Calculated properties

compound  symmetry  theory  average spacing between adjacent layers [Å]
MgCdCl4  P2/c  PBE+D3(BJ)  5.824
molybdic oxide-II  P21/m, monoclinic  rev-vdW-DF2  7.065
ordered GaSe0.25S0.75  Cm, monoclinic  r2SCAN+D3(BJ)  7.814
ordered Hf0.5Zr0.5PCl  Pm, monoclinic  PBE+D3(BJ)  5.926
Ga3In3Se4Te2  Cm, monoclinic  PBE+D3(BJ)  8.311
claudetite (As2O3)  P21/c  PBE+D3(BJ)  6.426
Bi2InSbTe6  Cm  PBE+D3(BJ)  9.990
ordered W0.5Mo0.5SSe  Pm, monoclinic  r2SCAN+D3(BJ)  6.331
PtHfS2Se2  Pm, monoclinic  r2SCAN+D3(BJ)  5.954
HfTe3  P21/m  PBE+D3(BJ)  9.876
MoSeTe  P21/m  PBE+D3(BJ)  6.488
BiSbGa2Te6  Pm  PBE+D3(BJ)  10.78
WNbS4  Cm, monoclinic  PBE+D3(BJ)  5.879
SnTaS2Se2  Pm, monoclinic  PBE+D3(BJ)  5.808
PbSnO2  P21/m  rev-vdW-DF2  4.975
HfTaSe4  C2/m  PBE+D3(BJ)  6.095